Computed values

Calculations on N on O's site in hexagonal Li2O2 in P63/mmc (in equilibrium with the phases into which the crystal would decompose) with r2SCAN with HSE06 band edges yield a defect formation energy of the +1 charge state for E<sub>F</sub> at the valence band edge of 2.58 eV, a defect formation energy of the 0 charge state for E<sub>F</sub> at the valence band edge of 3.67 eV and a defect formation energy of the -1 charge state for E<sub>F</sub> at the valence band edge of 6.80 eV.